compound & space group & system & functional & remark & surface energy γ [J m⁻²] & experiment \\
\hline
α-Ti & P63/mmc & (0001) surface, 9.2 Å film & LDA & - & 2.24 & Ti (P63/mmc): mean surface energy 1.7 J/m² \\
Rh & Fm-3m & (111) surface, 8.7 Å film & MACE-MPA-0 (machine-learned potential) & - & 1.96 & - \\
GeSb2Se2Te2 (10-11) & R-3m & 11.0 Å film & r2SCAN+SOC & doubtful: it includes the strain energy of another functional's geometry & 0.10 & - \\
Ni2GeSi (010) & Pmc2_1 & 5.8 Å film & PBEsol & doubtful: it includes the strain energy of another functional's geometry & 2.17 & - \\
silver metagermanate (100) & Pmmn & 9.1 Å film & PBE & doubtful: it includes the strain energy of another functional's geometry & 0.52 & - \\
HfVO4 (010) & Cmmm & 13.2 Å film & PET-OMat-S (machine-learned potential) & - & 0.76 & - \\
CoAg2Cu (110) & P4mm & 7.7 Å film & PBE & doubtful: it includes the strain energy of another functional's geometry & 1.19 & - \\
wurtzite gallium arsenide (11-20) & P6_3mc & 8.0 Å film & PET-OMat-S (machine-learned potential) & - & 0.48 & GaAs (zinc-blende, F-43m): surface energy 0.86 J/m² ((110) face) \\
Sr2ZrTiO6 & I4/m & (100) surface, 5.7 Å film & PBE & - & 0.82 & - \\
In4GaSb5 & R3m & (11-20) surface, 9.3 Å film & r2SCAN & doubtful: it includes the strain energy of another functional's geometry & 0.43 & - \\
CaGeSi (11-20) & R3m & 5.9 Å film & PBE+D3(BJ) & doubtful: it includes the strain energy of another functional's geometry & 1.08 & - \\
body-centered cubic tantalum (110) & - & 13.9 Å film & PBE & - & 2.34 & Ta (bcc, Im-3m): mean surface energy 2.8 J/m² \\
Zn2SO & P4/mmm & (110) surface, 4.7 Å film & MACE-MPA-0 (machine-learned potential) & - & -0.05 & - \\
ZrTa2C3 (001) & Immm & 19.3 Å film & AM05 & doubtful: it includes the strain energy of another functional's geometry & 4.01 & - \\
Ge2Sb2Se5 (010) & Cm & 11.2 Å film & r2SCAN & doubtful: it includes the strain energy of another functional's geometry & 0.10 & - \\
ilmenite-type magnesium metagermanate (10-11) & R-3 & 8.2 Å film & PBE & - & 1.56 & - \\
lanthanum lutetium oxide (11-20) & P3m1 & 3.7 Å film & MACE-MPA-0 (machine-learned potential) & - & 1.00 & - \\
Al2NP (10-10) & R-3m & 4.6 Å film & r2SCAN & doubtful: it includes the strain energy of another functional's geometry & 0.57 & - \\
B27-titanium monoboride (001) & - & 9.1 Å film & PBE & - & 3.08 & - \\
alumotantite (aluminum tantalate) & - & (010) slab, 16.9 Å film & AM05 & doubtful: it includes the strain energy of another functional's geometry & 1.45 & - \\
In3Al2AsSb4 (11-20) & R3m & 4.4 Å film & PBE+D3(BJ) & doubtful: it includes the strain energy of another functional's geometry & 0.49 & - \\
PdNiAgIn2 (11-20) & P3m1 & 4.4 Å film & SevenNet-0 (machine-learned potential) & - & 0.79 & - \\
hafnium germanate (100) & I-4m2 & 5.7 Å film & SevenNet-0 (machine-learned potential) & - & 0.69 & - \\
zirconium diphosphide (010) & Pnma & 5.2 Å film & PBEsol & - & 1.46 & - \\